Simulation summary

## (111)-oriented Si slab with each top Si atom singly terminated by H, one impact of a neutral 50 eV Ar atom, θ = 0°, impact point 0.1 Å from the uppermost Si atom, impact parameter 0.10 Å to an H at +1.5 Å and 0.10 Å to an Si at 0 Å relative to the top, Ts = 0 K
RPBE on r2SCAN geometries results
remark: not checked against measurements; the slab is thin for this impact; one trajectory, not a mean
E(relaxed slab) + E(departed species at rest) − E(initial slab) − E(free projectile): 9.06 eV

## Cl-exchanged β-Si3N4(0001) (6.0 NH2 and 6.0 NH per nm², 6.0 NH2→Cl exchanges per nm²), one impact of a neutral 50 eV Ar atom, vertical incidence, aimed 0.1 Å from the highest Si, line passing 1.00 Å from an Cl at z = +1.7 Å and 0.10 Å from an Si at z = −0.1 Å (z up from the top), slab 0 K
PBEsol on r2SCAN geometries results
remark: not checked against measurements; an atom too slow to escape was removed all the same; one trajectory, not a mean
E(relaxed slab) + E(departed species at rest) − E(initial slab) − E(free projectile): 10.01 eV